First-principles data

1. BaSrFe2O5 in Immm: DFT (r2SCAN) density 5.53 g/cm³, energy above competing phases 107 meV/atom, cohesive energy 5.30 eV/atom
2. Li4 O5 Se1 in C2/c: hybrid DFT (HSE06) calculated band gap 5.0 eV
3. Cl4 Co1 Cs5 F4 in P4/mmm: DFT (r2SCAN) calculated band gap 0.4 eV
4. Sm1 Tl3 in Pm-3m: DFT (r2SCAN) (remark: 4f moments left out) net magnetic moment 0.0 μB per atom
5. Eu1 Ir3 P1 in I4mm: DFT (r2SCAN) formation energy -0.7 eV per atom
6. Ra2BaI6 in I4/mmm: DD-RSH-CAM with spin-orbit coupling calculated excess of the least direct gap over the band gap by DD-RSH-CAM 0.00 eV
7. B3 C13 Y4 in Pm: DFT (PBE) density 4.51 g/cm³, energy above competing phases 94 meV/atom, cohesive energy 7.07 eV/atom, states at Fermi level 0.14 per eV per atom
8. As4 Ca2 Eu1 Pd4 in Pmmm: DFT (r2SCAN) calculated band gap 0.0 eV
9. Sr2CoRuO6 in I4/m: DFT (r2SCAN) formation energy -2.1 eV per atom
10. Cl5 Cs2 Pd1 in P4/mmm: DFT (r2SCAN) volume 33 Å³ per atom
11. Ba1 I4 Mg1 in I4<sub>1</sub>/a: r2SCAN+rVV10 volume 42 Å³ per atom
12. F7 Gd2 Na1 in C2: DFT (PBE) volume 14 Å³ per atom
13. Cu1 Ga4 Ni1 S8 in P1: DFT (r2SCAN) volume 20 Å³ per atom
14. UO<sub>2</sub> (uranium dioxide) in Immm: DFT (r2SCAN) formation energy -3.7 eV per atom [observed: UO2 (CaF2 type, Fm-3m): formation enthalpy = -1084 kJ/mol (298 K)]
15. LiScO2 in I41/amd: DFT (r2SCAN) volume 10 Å³ per atom
16. half-Heusler HfPtSn: DFT (r2SCAN) net magnetic moment 0.0 μB per atom
17. Fe6 Ge6 Zr1 in P6/mmm: DFT (PBE) net magnetic moment 0.0 μB per atom
18. Ru2 Sc1 in P6<sub>3</sub>/mmc: DFT (PBE) density 8.34 g/cm³, cohesive energy 6.25 eV/atom, states at Fermi level 1.13 per eV per atom
19. CaO2 in Immm, start: HSE06: derived from G0W0 from HSE06 widening of HSE06's gap by G0W0 1.96 eV
20. MoSiN2S in P3m1: hybrid DFT (HSE06) calculated least direct gap 2.69 eV
21. TiFe4P2 in P42/mnm: DFT (r2SCAN) net magnetic moment 1.3 μB per atom
22. PNCl<sub>2</sub> (phosphonitrilic chloride) in P4<sub>1</sub>: rev-vdW-DF2 density 2.22 g/cm³, energy above competing phases -24 meV/atom [observed: PNCl2 (phase not stated): density = 1.98 g/cm³ (orthorhombic)]
23. Cu4 Ra1 Se4 Sn1 in Amm2, temperature: 300, doping: 20: r2SCAN with spin-orbit coupling conductivity mass with 10²⁰ electrons per cm³ at 300 K 0.56 mₑ, peak power factor with electrons at 300 K for 10 fs 9.3 μW/(cm K²), peak power factor with electrons at 300 K for 10 fs along the best axis 15.1 μW/(cm K²), conductivity mass with 10²⁰ holes per cm³ at 300 K 0.83 mₑ, peak power factor with holes at 300 K for 10 fs 11.7 μW/(cm K²), peak power factor with holes at 300 K for 10 fs along the best axis 19.6 μW/(cm K²)
24. Ba1 S3 Te1 in Pnma: DFT (PBE) formation energy -0.9 eV per atom